Simulation summary

| formula | space group | functional | volume [Å³/atom] |
|---|---|---|---|
| ScSiH | Cmcm | DFT-r2SCAN | 12.4 |
| Cu3SiS4 | I-42m | DFT-r2SCAN | 17.4 |
| BaPdIn3 | I4mm | r2SCAN+rVV10 | 26.7 |
| LaAgF4 | P4/mmm | DFT-r2SCAN | 15.9 |